DFT results

phonons at Γ and the response to a field (r2SCAN+U) gives NiCdAg2O4 (P2/c) (temperature: 600, bands: hse06, carriers: electrons, doping: 19) an ε_s (AMSET input) of 13.8 and an effective polar-optical-phonon (POP) energy of 37 meV.

phonons at Γ and the response to a field (r2SCAN) predicts that ZnAl2SnAs4 (I-4) (temperature: 300, bands: hse06, carriers: electrons, doping: 19) has an ε_s (AMSET input) of 12.3 and an effective polar-optical-phonon (POP) energy of 35 meV.

phonons at Γ and the response to a field (r2SCAN+rVV10) predicts that Ag3TaTe4 (P-43m) (temperature: 600, bands: hse06, carriers: holes, doping: 19) has an ε_s (AMSET input) of 7.2 and an effective polar-optical-phonon (POP) energy of 13 meV.

phonons at Γ and the response to a field (r2SCAN) predicts that NbMg3NaAs4 (P-43m) (temperature: 600, bands: hse06, carriers: holes, doping: 19) has an ε_s (AMSET input) of 8.1 and an effective polar-optical-phonon (POP) energy of 30 meV.

phonons at Γ and the response to a field (r2SCAN) gives β-FeP4 an ε_s (AMSET input) of 19.5 and an effective polar-optical-phonon (POP) energy of 47 meV.

phonons at Γ and the response to a field (r2SCAN) gives NaZnSnSb (P212121) (temperature: 600, bands: hse06, carriers: holes, doping: 19) an ε_s (AMSET input) of 22.6 and an effective polar-optical-phonon (POP) energy of 13 meV.

phonons at Γ and the response to a field (r2SCAN) gives Ga2CdO4 spinel (temperature: 300, bands: hse06, carriers: electrons, doping: 19) an ε_s (AMSET input) of 11.1 and an effective polar-optical-phonon (POP) energy of 70 meV.

phonons at Γ and the response to a field (r2SCAN+rVV10) gives Zn2SrSb2 (Pnma) (temperature: 300, bands: hse06, carriers: electrons, doping: 19) an ε_s (AMSET input) of 25.6 and an effective polar-optical-phonon (POP) energy of 16 meV.

phonons at Γ and the response to a field (r2SCAN+U) gives AuCu8Ag3O6 (C2/m) (temperature: 600, bands: hse06, carriers: electrons, doping: 19) an ε_s (AMSET input) of 8.7 and an effective polar-optical-phonon (POP) energy of 20 meV.

phonons at Γ and the response to a field (r2SCAN+rVV10) predicts that MgHgZn2Se4 (I-42m) has an ε_s (AMSET input) of 10.7 and an effective polar-optical-phonon (POP) energy of 21 meV.

phonons at Γ and the response to a field (r2SCAN+rVV10) gives In2TlKTeSe3 (C2) (temperature: 600, bands: hse06, carriers: electrons, doping: 19) an ε_s (AMSET input) of 19.4 and an effective polar-optical-phonon (POP) energy of 11 meV.

phonons at Γ and the response to a field (r2SCAN) predicts that rutile GeO2 (P42/mnm) (temperature: 300, bands: hse06, carriers: electrons, doping: 19) has an ε_s (AMSET input) of 12.9 and an effective polar-optical-phonon (POP) energy of 83 meV.

phonons at Γ and the response to a field (r2SCAN) predicts that Si19C4 (P-43n) (temperature: 900, bands: hse06, carriers: holes, doping: 19) has an ε_s (AMSET input) of 10.6 and an effective polar-optical-phonon (POP) energy of 80 meV.

phonons at Γ and the response to a field (r2SCAN+rVV10) gives Cu3Lu3Sb4 (I-43d) (temperature: 600, bands: hse06, carriers: holes, doping: 19) an ε_s (AMSET input) of 32.1 and an effective polar-optical-phonon (POP) energy of 14 meV.

phonons at Γ and the response to a field (r2SCAN) gives sulvanite-type VCu3Se4 (temperature: 300, bands: hse06, carriers: electrons, doping: 19) an ε_s (AMSET input) of 8.2 and an effective polar-optical-phonon (POP) energy of 23 meV.

phonons at Γ and the response to a field (r2SCAN) gives CaBi2O6 (P-31m) an ε_s (AMSET input) of 11.2 and an effective polar-optical-phonon (POP) energy of 54 meV.

phonons at Γ and the response to a field (r2SCAN) gives Sn5Au3Pt2Hf2Sc3 (Imm2) (temperature: 300, bands: hse06, carriers: holes, doping: 19) an ε_s (AMSET input) of 19.5 and an effective polar-optical-phonon (POP) energy of 22 meV.

phonons at Γ and the response to a field (r2SCAN+rVV10) predicts that TlScSe2 (R-3m) (temperature: 300, bands: hse06, carriers: electrons, doping: 19) has an ε_s (AMSET input) of 25.9 and an effective polar-optical-phonon (POP) energy of 22 meV.

phonons at Γ and the response to a field (r2SCAN) predicts that Sr7Sn2Bi2 (R-3m) (temperature: 900, bands: hse06, carriers: holes, doping: 19) has an ε_s (AMSET input) of 15.1 and an effective polar-optical-phonon (POP) energy of 15 meV.

phonons at Γ and the response to a field (r2SCAN) gives BiTe4I (P3m1) (temperature: 600, bands: hse06, carriers: holes, doping: 19) an ε_s (AMSET input) of 64.6 and an effective polar-optical-phonon (POP) energy of 16 meV.

phonons at Γ and the response to a field (r2SCAN+U) predicts that BaNiO2 (Cmcm) (temperature: 600, bands: hse06, carriers: holes, doping: 19) has an ε_s (AMSET input) of 32.7 and an effective polar-optical-phonon (POP) energy of 29 meV.

phonons at Γ and the response to a field (r2SCAN) predicts that BeBaSiSe4 (Ama2) (temperature: 300, bands: hse06, carriers: holes, doping: 19) has an ε_s (AMSET input) of 8.4 and an effective polar-optical-phonon (POP) energy of 22 meV.

phonons at Γ and the response to a field (r2SCAN) predicts that Ba4ZnGa12Ge4P6 (I-43m) (temperature: 600, bands: hse06, carriers: electrons, doping: 19) has an ε_s (AMSET input) of 27.1 and an effective polar-optical-phonon (POP) energy of 14 meV.

phonons at Γ and the response to a field (r2SCAN) gives ZnCdCu4O8 (I-4m2) an ε_s (AMSET input) of 11.4 and an effective polar-optical-phonon (POP) energy of 33 meV.